Calculated properties

crystal, case, theory, remark, segregation energy from a substitutional site in bulk Al3Sc (negative if bound) (most stable site) [eV]
Mo on the Sc sublattice at the Σ5 (310)[001] symmetric tilt GB of Cu3Au-type Al3Sc, area per solute atom of 1.06 nm², RPBE, not checked against measurements, -0.67